amorphous Si50B39Ge11 oxide by r2SCAN with HSE06's shift (remark: a learned potential made the glass) → theoretical Tauc gap 6.377 eV, refractive index at 633 nm 1.503
amorphous Sb25As23Ge12Se40 by r2SCAN+rVV10 (remark: a learned potential made the glass) → harmonic heat capacity (100 K) 0.204 J/(g K), harmonic heat capacity (150 K) 0.240 J/(g K), harmonic heat capacity (200 K) 0.257 J/(g K), harmonic heat capacity (250 K) 0.266 J/(g K), harmonic heat capacity (300 K) 0.271 J/(g K), harmonic heat capacity (400 K) 0.276 J/(g K)
melt-quenched amorphous (SiO₂)₀.₉₇₄(Al₂O₃)₀.₀₂₆ by r2SCAN+rVV10 (remark: a learned potential made the glass) → density 2.244 g/cm³, Young's modulus 71.720 GPa, mean coordination of the cations 4.010, mean bond length 1.626 Å, formation energy -2.967 eV/atom
melt-quenched amorphous 33.3Nb₂O₅·66.7TiO₂ by r2SCAN+rVV10 (remark: a learned potential made the glass; this method failed its lab check; its conductivities tend to be low) → Allen-Feldman thermal conductivity at 300 K 0.962 W/(m K), thermal diffusivity at 300 K 0.402 mm²/s
melt-quenched amorphous Si₁₇Te₈₃ by r2SCAN+rVV10 (remark: a learned potential made the glass; its conductivities tend to be high) → Cahill-Pohl minimum thermal conductivity at 300 K 0.22 W/(m K), Cahill-Pohl minimum thermal conductivity at high temperature 0.22 W/(m K), longitudinal speed of sound 2.11 km/s, transverse speed of sound 1.13 km/s
a-Cu₆₆Si₃₄ by r2SCAN (remark: a learned potential made the glass; some cells are partly ordered) → density 6.72 g/cm³
melt-quenched amorphous Si₀.₇₉La₀.₂₁O₀.₆₈₆N₀.₈₀₆ by r2SCAN+rVV10 (remark: a learned potential made the glass) → density 3.739 g/cm³, Young's modulus 131.656 GPa, mean coordination of the cations 4.620, mean bond length 1.984 Å, formation energy -2.073 eV/atom
melt-quenched amorphous 32.9In₂O₃·38.6SnO₂·10Ga₂O₃·18.6ZnO by r2SCAN+rVV10 (remark: a learned potential made the glass) → density 6.504 g/cm³, Young's modulus 115.196 GPa, mean coordination of the cations 5.464, mean bond length 2.087 Å, formation energy -1.784 eV/atom
melt-quenched amorphous 72.2HfO₂·18.3Ta₂O₅·9.5BaO by r2SCAN+rVV10 (remark: a learned potential made the glass; this method failed its lab check; its conductivities tend to be low) → Allen-Feldman thermal conductivity (600 K) 0.873 W/(m K)
melt-quenched amorphous Ge₃₅Sb₃₂Te₃₃ by r2SCAN+rVV10 (remark: a learned potential made the glass; this method failed its lab check; its conductivities tend to be low) → Allen-Feldman thermal conductivity (100 K) 0.154 W/(m K), Allen-Feldman thermal conductivity (150 K) 0.160 W/(m K), Allen-Feldman thermal conductivity (200 K) 0.163 W/(m K), Allen-Feldman thermal conductivity (250 K) 0.164 W/(m K), Allen-Feldman thermal conductivity (400 K) 0.166 W/(m K), Allen-Feldman thermal conductivity (500 K) 0.166 W/(m K)
melt-quenched amorphous 38.2Al₂O₃·24.4Sc₂O₃·37.4SiO₂ by r2SCAN (remark: a learned potential made the glass) → theoretical gap with tail states 4.183 eV
amorphous Ni54Ti27Hf19 by r2SCAN (remark: a learned potential made the glass; this method failed its lab check) → total thermal conductivity (100 K) 1.71 W/(m K), total thermal conductivity (150 K) 2.39 W/(m K), total thermal conductivity (200 K) 3.04 W/(m K), total thermal conductivity (250 K) 3.67 W/(m K), total thermal conductivity (400 K) 5.57 W/(m K), total thermal conductivity (500 K) 6.86 W/(m K)